First-principles data

r²SCAN run on Hf in P63/mmc, vacancy-trapped fluorine, F coordinated by 3 Hf finished: minimum F-Hf distance = 2.11 Å, off-center displacement of F from the vacancy at the nearest ideal Hf site = 1.60 Å